Calculated properties

With GAM, we obtain for rhombohedral intermetallic TiAlCu3 (R3m, rhombohedral) (remark: doubtful: it includes the strain energy of another functional's geometry) an energy relative to the composition-weighted average of TiCu4 and TiAl4 in their I4/m forms of -43.06 meV atom⁻¹.